{"compound": "the reaction cyclo[CH(CH2CH3)CH2CH2CH2CH2]* → cyclo[C(CH2CH3)CH2CH2CH2CH2]* + H* on Ir(111)", "method": "RPBE//rev-vdW-DF2", "remark": "not checked against measurements", "ΔE_rxn (species adsorbed separately) [eV]": 0.45}
{"compound": "conversion of the ring species cyclo[CH(CH₂CH₃)CH₂CH₂CH₂CH₂]* to cyclo[C(CH₂CH₃)CH₂CH₂CH₂CH₂]* with release of H* onto Ru(101̄1)", "method": "optB88-vdW//rev-vdW-DF2", "remark": "not checked against measurements", "ΔE_rxn (species adsorbed separately) [eV]": 0.05}
{"compound": "decomposition of adsorbed cyclo[CH₂CH₂CHCHCH] to adsorbed cyclopentadiene and an adsorbed hydrogen atom on the Al/Ni-terminated (110) face of NiAl", "method": "optB88-vdW//rev-vdW-DF2", "remark": "not checked against measurements", "ΔE_rxn (species adsorbed separately) [eV]": 0.17}
{"compound": "the reaction TaH2Cp2* → TaHCp2* + H* on Si-terminated TaSi2(10-12)", "method": "RPBE//rev-vdW-DF2", "remark": "this method puts whole depositions too far uphill", "ΔE_rxn (species adsorbed separately) [eV]": 0.14}
{"compound": "amorphous MoO3 with 4.1 OH per nm² (a model of molybdenum's native oxide)", "system": "reaction O-H* + MoCl5 → O-MoCl4* + HCl at a full inhibitor layer of aniline (bound by aniline + OH* → C6H6N* + H2O; 2.7 per nm²), less one molecule per cell,, 1.46 nm² cell", "method": "r2SCAN+rVV10", "remark": "not checked against measurements; one patch of a glass that a learned potential made; the separated products may be too high", "reaction energy including product desorption, relative to the separated reactants [eV]": -0.81}
{"compound": "unpassivated β-Si₃N₄ (101̄0) surface", "system": "etch step SOCl2(g) → Cl (on 1 Si) + SOCl (on 1 N), with the surface's N-Si parted (SOCl2 breaking its S-Cl bond), periodic slab with a lateral area of 1.32 nm²", "method": "r2SCAN+rVV10", "remark": "not checked against measurements", "product energy minus the sum of the isolated reactant energies [eV]": -4.11}
{"compound": "SiF(CH₃)₃* dissociation to Si(CH₃)₃* + F* at the (110) surface of tungsten", "method": "r2SCAN+rVV10//rev-vdW-DF2", "remark": "not checked against measurements", "ΔE_rxn (species adsorbed separately) [eV]": -0.67}
{"compound": "the reaction AlH(CH3)2* + ScI3* → AlH(CH3)2I* + ScI2* on Al/Sc-terminated Al3Sc(111)", "method": "optB88-vdW//rev-vdW-DF2", "remark": "this method puts whole depositions too far uphill", "ΔE_rxn (species adsorbed separately) [eV]": 0.89}
{"compound": "surface reaction TiHF_ads → TiH_ads + F_ads on TiN(100), N/Ti termination", "method": "RPBE//rev-vdW-DF2", "remark": "this method puts whole depositions too far uphill", "ΔE_rxn (species adsorbed separately) [eV]": 1.35}
{"compound": "the reaction CH3C(C)NH2* → CH3C(C)NH* + H* on Rh(111)", "method": "optB88-vdW//rev-vdW-DF2", "remark": "not checked against measurements", "ΔE_rxn (species adsorbed separately) [eV]": 0.18}
{"compound": "H/Si(100)-(2×1) at one H per dimer atom", "system": "reaction Si-H* + SiHCl3 → Si-SiHCl2* + HCl, lateral cell area: 1.18 nm²", "method": "rev-vdW-DF2//r2SCAN+rVV10", "remark": "not checked against measurements", "reaction energy with the products still adsorbed, referenced to the separated reactants [eV]": 0.37, "reaction energy including product desorption, relative to the separated reactants [eV]": 0.50, "desorption energy of the gaseous by-product [eV]": 0.13}
{"compound": "MoOF₄* dissociation to MoOF₃* + F* at the (110) surface of molybdenum", "method": "r2SCAN+rVV10//rev-vdW-DF2", "remark": "this method puts whole depositions too far uphill", "ΔE_rxn (species adsorbed separately) [eV]": -0.57}
{"compound": "amorphous SiO₂ containing one OH for every six silicon atoms (simulated as Si₃₆O₇₅H₆)", "system": "reaction Si-OH + H2O → Si-OH + H2O of one molecule with one Si-OH bond, at one typical 1.6 Å bond of the attacked SiO4 unit, leaving O attached to 1 H and 1 Si, its other bond at 126° to this one", "method": "r2SCAN on r2SCAN+rVV10 geometries", "remark": "the same calculation in r2SCAN+rVV10 missed its lab check on reaction energies; the glass is a bond-switching model; an exchange, so it measures only a rearrangement of the glass", "E(reacted glass) + E(gas-phase by-product) − E(pristine glass) − E(gas-phase reactant) [eV]": 0.00}
{"compound": "(2×1)-reconstructed Si₀.₅Ge₀.₅(100) with each dimer atom capped by one Cl", "system": "reaction Cl* + Si2H6 → SiH3* + SiH3Cl, lateral cell area: 1.22 nm²", "method": "HSE06-D3(BJ)//r2SCAN+rVV10", "remark": "not checked against measurements; one random arrangement of the alloy", "reaction energy with the products still adsorbed, referenced to the separated reactants [eV]": -0.79, "reaction energy including product desorption, relative to the separated reactants [eV]": -0.73, "desorption energy of the gaseous by-product [eV]": 0.06}
{"compound": "the reaction SiCl2I* → SiClI* + Cl* on Si-terminated IrSi(011) (axes b < a < c)", "method": "optB88-vdW//rev-vdW-DF2", "remark": "not checked against measurements", "ΔE_rxn (species adsorbed separately) [eV]": -0.67}
{"compound": "SiH₂Cl* → SiHCl* + H* on the Si-terminated CoSi₂(111) surface", "method": "r2SCAN+rVV10//rev-vdW-DF2", "remark": "not checked against measurements", "ΔE_rxn (species adsorbed separately) [eV]": -0.51}
{"compound": "a-SiO₂ (4.1 OH/nm²)", "system": "reaction O-H* + Ru(EtCp)2 → O-Ru(EtCp)* + EtCpH (Ru(EtCp)2 = bis(ethylcyclopentadienyl)ruthenium) at a full inhibitor layer of butanoic acid (bound by nPrCOOH + OH* → C4H7O2* + H2O; 3.4 per nm²), less one molecule per cell,, lateral cell area: 1.45 nm²", "method": "rev-vdW-DF2//r2SCAN+rVV10", "remark": "not checked against measurements; one patch of a glass that a learned potential made; the slab has a lower form", "reaction energy with the products still adsorbed, referenced to the separated reactants [eV]": 0.53}
{"compound": "bare Cu(111)", "system": "reaction [C2H5O]* + MoO2Cl2 → Cl* + [C2H5O]MoO2Cl at a full inhibitor layer of ethanol (bound by EtOH → C2H5O* + ½ H2; 4.7 per nm²), 1.48 nm² cell", "method": "rev-vdW-DF2//r2SCAN+rVV10", "remark": "not checked against measurements", "reaction energy with the products still adsorbed, referenced to the separated reactants [eV]": -1.03, "reaction energy including product desorption, relative to the separated reactants [eV]": -0.68}
{"compound": "decomposition of surface-bound CH₂CN to surface-bound CH₂ and CN on silicon-terminated NiSi₂(111)", "method": "RPBE//rev-vdW-DF2", "remark": "not checked against measurements", "ΔE_rxn (species adsorbed separately) [eV]": 0.58}
{"compound": "SiClN(CH₃)₂* dissociation to SiN(CH₃)₂* + Cl* over the hexagonal MoSi₂(101̄1) surface with Si termination", "method": "rev-vdW-DF2", "remark": "not checked against measurements", "ΔE_rxn (species adsorbed separately) [eV]": -0.22}
{"compound": "formation of Ti(CH₃)Cl₂* and C₂H₆* from Ti(C₂H₅)(CH₃)Cl₂* and H* on Al-terminated γ-TiAl(110)", "method": "optB88-vdW//rev-vdW-DF2", "remark": "this method puts whole depositions too far uphill", "ΔE_rxn (species adsorbed separately) [eV]": 0.16}
{"compound": "surface decomposition of SiCl₂CH₃* to SiClCH₃* + Cl* on the Si termination of tetragonal-phase WSi₂(112)", "method": "rev-vdW-DF2", "remark": "not checked against measurements", "ΔE_rxn (species adsorbed separately) [eV]": -0.36}
{"compound": "Re(0001) with 3.8 Br per nm² on its terrace", "system": "etch step *ReBr + *Br → ReBr2(g) (the Re is an adatom, and takes Br from the terrace), 1.05 nm² cell", "method": "r2SCAN+rVV10", "remark": "not checked against measurements; the open-shell product is less sure", "net reaction energy after product desorption [eV]": 6.06, "product desorption energy [eV]": 5.64, "E_des of the product from its lowest-energy adsorbed state found [eV]": 6.14}
{"compound": "m-HfO₂(001), clean surface", "system": "etch step SF4(g) → F (on 1 Hf) + F (on 2 Hf) + SF2 (on 1 O) (SF4 breaking its S-F bond), lateral cell area of 1.06 nm²", "method": "HSE06-D3(BJ)//r2SCAN+rVV10", "remark": "not checked against measurements; the surface is metastable, as it has a lower form", "reaction energy with the separated reactants as the zero of energy [eV]": -4.93}
{"compound": "reaction Mo(N(CH3)2)3N* → Mo(N(CH3)2)3* + N* on Mo/N-terminated β-Mo2N(001)", "method": "RPBE//rev-vdW-DF2", "remark": "this method puts whole depositions too far uphill", "ΔE_rxn (species adsorbed separately) [eV]": 0.00}
{"compound": "the reaction C2H6* → C2H5* + H* on Al-terminated θ-CuAl2(001)", "method": "rev-vdW-DF2", "remark": "not checked against measurements", "ΔE_rxn (species adsorbed separately) [eV]": 0.25}
{"compound": "clean AlAs(110)", "system": "reaction Si (adatom) + Al (top layer) → Si (top layer) + Al (adatom) (an adatom's exchange into the top layer), 1.36 nm² cell", "method": "rev-vdW-DF2//r2SCAN+rVV10", "remark": "not checked against measurements", "energy of reaction [eV]": -0.12}
{"compound": "surface reaction MoBr₄* + SiH₃* ⟶ MoBr₃* + SiH₃Br* on the Si-terminated Mo₃Si(110) slab", "method": "r2SCAN+rVV10//rev-vdW-DF2", "remark": "this method puts whole depositions too far uphill", "ΔE_rxn (species adsorbed separately) [eV]": -0.51}
{"compound": "bare MgO(100)", "system": "etch step COF2(g) → COF (on 1 Mg and 1 O) + F (on 2 Mg) (COF2 breaking its C-F bond), 1.41 nm² cell", "method": "RPBE//r2SCAN+rVV10", "remark": "not checked against measurements; the product is barely a minimum", "product energy minus the sum of the isolated reactant energies [eV]": -0.21}
{"compound": "the reaction CHCHCHC* → CHCHC* + CH* on Al-terminated RuAl(100)", "method": "r2SCAN+rVV10//rev-vdW-DF2", "remark": "not checked against measurements", "ΔE_rxn (species adsorbed separately) [eV]": 0.66}
{"compound": "a-ZrSiO₄", "system": "reaction Si-O + H2O → Si-OH + H-O of one molecule with one Si-O bond, scission of one typical 1.64 Å bond, first shell of attacked Si: 4 O, of departing O: 1 Si + 2 Zr, O-centered angles involving this bond 113° and 132°", "method": "r2SCAN on r2SCAN+rVV10 geometries", "remark": "the same calculation in r2SCAN+rVV10 missed its lab check on reaction energies; a learned potential made the glass; other bonds change too; the search is unsure in glasses with a metal", "net reaction energy E_rxn (reference: molecule in vacuum and empty glass matrix, negative values favorable) [eV]": 0.38}
{"compound": "reaction C2H4* → 2 CH2* on Si-terminated C49-TiSi2(021) (axes a < c < b)", "method": "RPBE//rev-vdW-DF2", "remark": "not checked against measurements", "ΔE_rxn (species adsorbed separately) [eV]": 0.10}